Simulation summary

## monoclinic SnGeSe₄ (P2₁/c, no. 14)
PET-OMat-S (machine-learned potential) results
incompressibility: 35 GPa

## cubic BaSrZr₂O₆ (Fm3̄m, no. 225)
MACE-MPA-0+D3(BJ) (machine-learned potential) results
incompressibility: 159 GPa

## tetragonal Ca₂ZrSnO₆ (P4/mmm, no. 123)
rigid-ion Morse (force field) results
incompressibility: 171 GPa

## cubic InAlO₃ (Pm3̄m, no. 221)
PBEsol results
incompressibility: 196 GPa

## trigonal WSiC₂ (P3m1, no. 156)
SevenNet-l3i5 (machine-learned potential) results
incompressibility: 244 GPa

## trigonal Hf₃S₅Se (P3m1, no. 156)
PET-OMat-S+D3(BJ) (machine-learned potential) results
incompressibility: 42 GPa

## rhombohedral Bi₃SbSe₆ (R3m, no. 160)
SevenNet-0+D3(BJ) (machine-learned potential) results
incompressibility: 47 GPa

## Mo10Ge3Si3 (Fmm2)
PET-OMat-S (machine-learned potential) results
incompressibility: 216 GPa

## hexagonal MoSeTe (P6̄m2, no. 187)
SevenNet-l3i5+D3(BJ) (machine-learned potential) results
incompressibility: 46 GPa

## cubic AlIn₃N₄ (Pm3̄m, no. 221)
PBEsol results
incompressibility: 194 GPa

## rhombohedral MgGeN₂ (R3m, no. 160)
PBE results
incompressibility: 129 GPa

## triclinic ZrGeSi₂O₈ (P1, no. 1)
rigid-ion Morse (force field) results
incompressibility: 8 GPa

## orthorhombic TiNbCo₄Al₂ (Pmm2, no. 25)
PET-OMat-S (machine-learned potential) results
incompressibility: 164 GPa

## rock-salt GaAs (Fm-3m)
PBE+D4 results
incompressibility: 83 GPa
measured: GaAs (cubic, F-43m): bulk modulus 75 GPa

## CaMgS2 (Imma)
PET-MAD-S 1.6 (machine-learned potential) results
incompressibility: 69 GPa

## monoclinic B₃AlP₂As₂ (Cm, no. 8)
PET-OMat-S (machine-learned potential) results
incompressibility: 114 GPa